We ran r²SCAN-L on W incorporated on the Nb sublattice in TaNbN [P-3m1, trigonal] (1 in 8) and found that its density of states within about 0.4 eV of the Fermi level is 0.463 states/eV per atom.
We ran GGA-PBEsol on a neutral Pd vacancy in HfFePdAl [I-4m2] (32-atom cell) and found that its density of states within about 0.4 eV of the Fermi level is 0.625 states/eV per atom, its spin polarisation near the Fermi level is -5.90 %, its net spin moment of the cell is 0.732 μB and its largest spin moment on one atom is 1.566 μB.
When BaMgAg [Pnma] is calculated with r²SCAN, the density of states within about 0.4 eV of the Fermi level is 0.656 states/eV per atom.
We ran optB88-vdW on Pd2Ni3GeSi3 [Amm2, orthorhombic] and found that its density of states within about 0.4 eV of the Fermi level is 0.355 states/eV per atom.
When I incorporated on the Te sublattice (site 3 of 4) in Mo3VS4Te4 [Pm, monoclinic] (1 in 8) is calculated with HSE06+D3(BJ), the density of states within about 0.4 eV of the Fermi level is 0.211 states/eV per atom.
When La8Au6LiCu [Fmm2, orthorhombic] is calculated with BEEF-vdW, the density of states within about 0.4 eV of the Fermi level is 1.052 states/eV per atom.
We ran r²SCAN on Mg4AuSn [R-3m] and found that its density of states within about 0.4 eV of the Fermi level is 0.359 states/eV per atom.
We ran N12 on LiBa2RuO6 [R-3m, rhombohedral] and found that its density of states within about 0.4 eV of the Fermi level is 0.514 states/eV per atom, its spin polarisation near the Fermi level is 31.53 % and its largest spin moment on one atom is 0.623 μB.
We ran GGA-PBEsol on Y substituting for In in rock-salt InP [Fm-3m] (1 in 16) and found that its density of states within about 0.4 eV of the Fermi level is 0.480 states/eV per atom.
We ran GGA-PBEsol on Hf3Ta2Ga3 [P63/mcm] and found that its density of states within about 0.4 eV of the Fermi level is 0.564 states/eV per atom.
We ran r²SCAN+D3(BJ) on W4Te7S [Pm] and found that its density of states within about 0.4 eV of the Fermi level is 0.227 states/eV per atom and its energy of mixing from WTe2 and WS2 in the Pmn21 structure is 37.58 meV/atom.
When neutral Mg on the Pd site in MgPd2Ga [P4/mmm, tetragonal] (32-atom cell) is calculated with vdW-DF-C09, the density of states within about 0.4 eV of the Fermi level is 0.373 states/eV per atom.
When W2MoSiC4 [P3m1, trigonal] is calculated with AM05, the density of states within about 0.4 eV of the Fermi level is 0.514 states/eV per atom.
We ran LDA on Sc2Zn2Si [C2/m] and found that its density of states within about 0.4 eV of the Fermi level is 0.629 states/eV per atom.
We ran SOGGA on Ca incorporated on the Sr sublattice in infinite-layer SrCuO2 (1 in 8) and found that its density of states within about 0.4 eV of the Fermi level is 0.210 states/eV per atom.
When Br incorporated on the Te sublattice (site 1 of 2) in La8PtAs3Te4 [R-3m, rhombohedral] (1 in 8) is calculated with GGA-PBEsol, the density of states within about 0.4 eV of the Fermi level is 0.620 states/eV per atom.
When Sn substituting for W (14-fold site) in W [Pm-3n] (1 in 32) is calculated with r²SCAN, the density of states within about 0.4 eV of the Fermi level is 0.426 states/eV per atom.
We ran GGA-PBEsol on Ta incorporated on the Ti sublattice (site 1 of 2) in Ti3Rh [Cmcm, orthorhombic] (1 in 24) and found that its density of states within about 0.4 eV of the Fermi level is 1.027 states/eV per atom.
We ran HSE on Nb substituting for Pd in Pd [Fm-3m] (1 in 27) and found that its density of states within about 0.4 eV of the Fermi level is 1.094 states/eV per atom.
When Cd incorporated on the In sublattice (site 1 of 5) in Cu11In9 [P2/m, monoclinic] (1 in 18) is calculated with BLYP, the density of states within about 0.4 eV of the Fermi level is 0.259 states/eV per atom.
When Mn incorporated on the Al sublattice in Heusler TaCo2Al (1 in 8) is calculated with GGA-PBEsol, the density of states within about 0.4 eV of the Fermi level is 0.566 states/eV per atom, the spin polarisation near the Fermi level is -0.92 %, the net spin moment of the cell is 19.7 μB and the largest spin moment on one atom is 3.351 μB.
When the neutral O self-interstitial in NaBaNb2O6 [Cmmm, orthorhombic] (30-atom cell) is calculated with MS-PBEl, the density of states within about 0.4 eV of the Fermi level is 0.112 states/eV per atom.
We ran TM on Pt incorporated on the Rh sublattice (12-fold site) in YRh3P [I4mm, tetragonal] (1 in 15) and found that its density of states within about 0.4 eV of the Fermi level is 0.571 states/eV per atom.
When Te incorporated on the Sb sublattice in Ag2GeSbS4 [Pmn2_1, orthorhombic] (1 in 4) is calculated with GGA-PBEsol, the density of states within about 0.4 eV of the Fermi level is 0.160 states/eV per atom.
When L21 NbRu2Al is calculated with SCAN, the density of states within about 0.4 eV of the Fermi level is 0.064 states/eV per atom.
We ran GGA-PBEsol on Ir incorporated on the Rh sublattice in RhSn2 [I4/mcm, tetragonal] (1 in 8) and found that its density of states within about 0.4 eV of the Fermi level is 0.371 states/eV per atom.
We ran GGA-PBEsol on Sr3In8Sn3 [C2/m, monoclinic] and found that its density of states within about 0.4 eV of the Fermi level is 0.401 states/eV per atom.
When Sr2LaAl2Ge4 [C2/m] is calculated with EV93, the density of states within about 0.4 eV of the Fermi level is 0.401 states/eV per atom.
When a neutral vacancy on the Zr sublattice (8-fold site) in ZrNiAuAl [P-6m2, hexagonal] (32-atom cell) is calculated with r²SCAN+SOC, the density of states within about 0.4 eV of the Fermi level is 0.470 states/eV per atom.
We ran HSE on Y incorporated on the Sr sublattice (site 1 of 2) in Sr3SbO6 [R-3, rhombohedral] (1 in 12) and found that its density of states within about 0.4 eV of the Fermi level is 0.502 states/eV per atom.
When Hf3TiMo4N4 [I4mm, tetragonal] is calculated with r²SCAN, the density of states within about 0.4 eV of the Fermi level is 0.435 states/eV per atom, the shear modulus (Hill average) is 150.5 GPa, the Young's modulus (Hill average) is 379.9 GPa, the energy of mixing from HfMoN and TiMoN in the P4/nmm structure is 13.28 meV/atom, the Poisson's ratio (Hill average) is 0.262 and the longitudinal speed of sound in a polycrystal is 6.508 km/s.
When neutral interstitial N in Ag6Cu [R-3, rhombohedral] (28-atom cell) is calculated with GGA-PBEsol, the density of states within about 0.4 eV of the Fermi level is 0.267 states/eV per atom.